DFT results

C interstitial near the SiO2/4H-SiC(1-100) interface, 0.9 Å into the 4H-SiC from interface 1, bonded to 3 C at charge +2, bonded to 3 C + 1 Si at charge -4 | TASK (remark: one site in one model; includes a wider rearrangement of the stack; the defect moves or rebonds away from this site; the same calculation in HSE06 missed its lab check) | thermodynamic charge-state transition energy (+2/+1) measured from the valence band top of 4H-SiC: 0.20 eV | thermodynamic charge-state transition energy (+1/0) measured from the valence band top of 4H-SiC: 1.55 eV